Calculated properties

Crystal; Space group; Case; Method; Remark; Result
monoclinic In2Al2AsSb3; Cm, no. 8; substitutional Te impurity at the As site (Te(As)) (next to 3 Al and 1 In), 1 out of 6; DFT (PBEsol); doubtful; "total spin moment per cell 0.331 μ_B; largest local magnetic moment (spin contribution) 0.027 μ_B"
PbO; I4/m; Cu substituting for Pb, 1 in 12; r2SCAN+rVV10; -; "total spin moment per cell 1 μ_B; largest local magnetic moment (spin contribution) 0.610 μ_B"
post-perovskite magnesium metagermanate; -; substitutional In impurity at the Ge site (In(Ge)), 25% In doping; TM; -; "total spin moment per cell 0.999 μ_B; largest local magnetic moment (spin contribution) 0.179 μ_B"
Sr2PbO4-type cadmium stannate; -; substitutional Li impurity at the Sn site (Li(Sn)), 1 out of 4; DFT (PBEsol); -; "total spin moment per cell 3 μ_B; largest local magnetic moment (spin contribution) 0.376 μ_B"
cubic Fe3ZnC; Pm-3m, no. 221; substitutional Au impurity at the Zn site (Au(Zn)), 1 out of 8; r2SCAN+rVV10; doubtful; total spin moment per cell 56.44 μ_B
tetragonal Cu2MnGaSe4; I-42m, no. 121; substitutional Ge impurity at the Ga site (Ge(Ga)), 1 out of 4; HSE03; -; "total spin moment per cell 17 μ_B; largest local magnetic moment (spin contribution) 4.334 μ_B"
zinc-blende GaN; F-43m; V substituting for Ga, 1 in 16; DFT (PBEsol); -; "total spin moment per cell 1.926 μ_B; largest local magnetic moment (spin contribution) 1.434 μ_B"
triclinic SnC2N2S2; P-1, no. 2; substitutional As impurity at the S site (As(S)) (site 1 of 2), 1 out of 8; rVV10; -; "total spin moment per cell 1 μ_B; largest local magnetic moment (spin contribution) 0.176 μ_B"
orthorhombic Cs2MnSe2; Ibam, no. 72; neutral Mn monovacancy (V(Mn)), 30-site supercell; DFT (LDA); not the ground state; "total spin moment per cell 23 μ_B; largest local magnetic moment (spin contribution) 4.592 μ_B"
orthorhombic Ga3AlN4; Pmm2, no. 25; substitutional Si impurity at the N site (Si(N)) (next to 1 Al and 3 Ga), 1 out of 16; DFT (r2SCAN); -; "total spin moment per cell 1 μ_B; largest local magnetic moment (spin contribution) 0.240 μ_B"
scandium aluminate perovskite; -; substitutional Sr impurity at the Sc site (Sr(Sc)), 1 out of 8; DSH; -; "total spin moment per cell 1 μ_B; largest local magnetic moment (spin contribution) 0.332 μ_B"
monoclinic Bi3InSe6; Cm, no. 8; substitutional Hf impurity at the Bi site (Hf(Bi)) (site 1 of 3), 1 out of 9; HSE06+D3(BJ); doubtful; "total spin moment per cell 0.500 μ_B; largest local magnetic moment (spin contribution) 0.071 μ_B"
tetragonal calcium sulfate (CaSO4); I41/a, no. 88; substitutional Ag impurity at the Ca site (Ag(Ca)), 1 out of 8; DFT (r2SCAN); -; "total spin moment per cell 1 μ_B; largest local magnetic moment (spin contribution) 0.361 μ_B"
monoclinic Zn2Si2As3Sb; C2, no. 5; substitutional Ge impurity at the Sb site (Ge(Sb)), 1 out of 4; DFT (PBEsol); doubtful; "total spin moment per cell 0.189 μ_B; largest local magnetic moment (spin contribution) 0.034 μ_B"
Li2FeSiO4; Pmn21; Sb substituting for Fe, 1 in 4; hybrid DFT (HSE06); -; "total spin moment per cell 11 μ_B; largest local magnetic moment (spin contribution) 3.419 μ_B"
cinnabar CdTe; P3121; Ni substituting for Cd, 8.33% Ni; hybrid DFT (HSE06); doubtful; "total spin moment per cell 2 μ_B; largest local magnetic moment (spin contribution) 1.545 μ_B"
Al2NP; P3m1; neutral N vacancy (site 1 of 2), 32-atom cell; PBE0-1/3; doubtful; "total spin moment per cell 0.500 μ_B; largest local magnetic moment (spin contribution) 0.043 μ_B"
Na3InCl6; R3; Mg substituting for Na (site 3 of 3), 1 in 9; PBEsol+D3(BJ); -; "total spin moment per cell 1 μ_B; largest local magnetic moment (spin contribution) 0.463 μ_B"
BaSi2; P4332; Cr substituting for Si, 1 in 16; r2SCAN+rVV10; doubtful: the moment doesn't fit the electron count, so bands are partly filled on this k-mesh; "total spin moment per cell 4.813 μ_B; largest local magnetic moment (spin contribution) 3.791 μ_B"
In7P6Sb; R3m; neutral P vacancy (site 2 of 6), 42-atom cell; B3LYP; doubtful; "total spin moment per cell 0.500 μ_B; largest local magnetic moment (spin contribution) 0.070 μ_B"
LiNbO3-type zinc metagermanate; R3c, no. 161; substitutional Co impurity at the Zn site (Co(Zn)), 1 out of 8; r2SCAN+rVV10; -; "total spin moment per cell 3 μ_B; largest local magnetic moment (spin contribution) 2.514 μ_B"
rutile SnO2; P42/mnm; Na substituting for Sn, 25% Na; r2SCAN+D3(BJ); -; "total spin moment per cell 3 μ_B; largest local magnetic moment (spin contribution) 0.781 μ_B"
tetragonal KCaAs; P4/nmm, no. 129; neutral As monovacancy (V(As)), 24-site supercell; DFT (PBEsol); -; "total spin moment per cell 1 μ_B; largest local magnetic moment (spin contribution) 0.043 μ_B"
monoclinic Al3N2P; Cm, no. 8; neutral N monovacancy (V(N)) (site 4 of 4), 36-site supercell; DFT (PBEsol); doubtful: the moment doesn't fit the electron count, so bands are partly filled on this k-mesh; "total spin moment per cell 0.853 μ_B; largest local magnetic moment (spin contribution) 0.047 μ_B"